First-principles data

r²SCAN gives GdMn4Al8 [I4/mmm] a mean interband ε2 from 800 to 2500 nm of 37.

r²SCAN gives the La-Ru-Ir compound La4RuIr2 [C2/m, No. 12] a mean interband ε2 from 800 to 2500 nm of 29.

r²SCAN gives the La-Rh-Ir-Ga compound LaRhIrGa2 [P4/nmm, No. 129] a mean interband ε2 from 800 to 2500 nm of 36.

r²SCAN predicts that La2TaIr4Ge3 [P-4m2] has a mean interband ε2 from 800 to 2500 nm of 28.

r²SCAN gives VIrGe [P-6m2] a mean interband ε2 from 800 to 2500 nm of 26.

r²SCAN predicts that the Zr-Zn compound ZrZn [Pnma, No. 62] has a mean interband ε2 from 800 to 2500 nm of 37.

r²SCAN gives the Pt-Cu-Zn compound Pt3Cu3Zn2 [Pmmm, No. 47] a mean interband ε2 from 800 to 2500 nm of 31.

r²SCAN gives the Pd-Ag-Au compound Pd3Ag4Au4 [Immm, No. 71] a mean interband ε2 from 800 to 2500 nm of 18.

r²SCAN gives Ti4CuAuN2 [P-6m2] a mean interband ε2 from 800 to 2500 nm of 46.

r²SCAN gives barium silver fluoride (BaAg4F12) [Im-3m, No. 229] a mean interband ε2 from 800 to 2500 nm of 8.1.

r²SCAN+rVV10 gives GaGeTe3 [Cmc2_1, No. 36] a mean interband ε2 from 800 to 2500 nm of 10.

r²SCAN gives the Rh-Ir-Al compound RhIrAl4 [C2/m, No. 12] a mean interband ε2 from 800 to 2500 nm of 2.5.

r²SCAN predicts that the Y-Hf-Pd compound YHfPd6 [P4/mmm, No. 123] has a mean interband ε2 from 800 to 2500 nm of 4.2.

r²SCAN predicts that the Y-Au-Al compound Y2AuAl8 [P4/mmm, No. 123] has a mean interband ε2 from 800 to 2500 nm of 30.

r²SCAN gives Ti3Fe2 [P4/mmm] a mean interband ε2 from 800 to 2500 nm of 32.

r²SCAN+rVV10 gives calcium lanthanum scandium selenide (CaLa2ScSe4) [P2/m, No. 10] a mean interband ε2 from 800 to 2500 nm of 6.3.